Calculated properties

KBeN in Cmce was studied in HSEsol, where its calculated E_gap equals 2.67 eV.
orthorhombic tridymite (SiO2) in C2221 (-0.75% uniaxial strain along [100]) was studied in TPSS, where its calculated E_gap equals 5.83 eV. As measured, unstrained SiO2 (α-quartz, P3121) has a band gap of 8.9 eV.